Simulation summary

4H-SiC (P63mc, hexagonal), vanadium-on-Si substitution neighboring a P-on-C substitution, 4H polytype, charge +1, spin 1/2, on the quasi-cubic site of C and the quasi-cubic site of Si, about Cs symmetry, nucleus: C with 3 Si at 1.86 Å and 1 V at 1.96 Å, 1.96 Å from the atom with the most spin, mean of 2 alike by DD-PBE0 on HSE06 geometries -> isotropic ¹³C hyperfine coupling constant -12.5 MHz, dipolar part of the ¹³C hyperfine interaction, (A∥ − A_iso)/2 2.86 MHz, site spin magnetisation (Voronoi-cell integration) 0.011 electrons
diamond (C), substitutional S impurity neighboring a substitutional Mg impurity, charge -1, spin 1/2, about Cs symmetry, nucleus: C with 3 C at 1.47 to 1.52 Å and 1 Mg at 1.80 Å, 2.61 Å from the atom with the most spin by DD-PBE0 on HSE06 geometries (remark: this charge is never the stable one; probably depends on the cell's size) -> isotropic ¹³C hyperfine coupling constant 23.9 MHz, dipolar part of the ¹³C hyperfine interaction, (A∥ − A_iso)/2 2.20 MHz, site spin magnetisation (Voronoi-cell integration) 0.027 electrons